{"compound": "Cu2 Ge2 Sr1", "space_group": "I4/mmm", "method": "r2SCAN", "magnetic moment per atom [μB/atom]": 0.0}